At the GGA-PBEsol level, monoclinic NiAl2Co in Cm, No. 8 shows an avg. NN distance at the Al site (12 neighbors) of 2.589 Å.
At the LDA level, monoclinic Al2Cu3Ag3 in Pm, No. 6 shows an avg. NN distance at the Al site (12 neighbors) of 2.685 Å.
According to GGA-PBE, monoclinic Cu5Al3 in P2/m, No. 10 has an avg. NN distance at the Al site (12 neighbors) of 2.645 Å.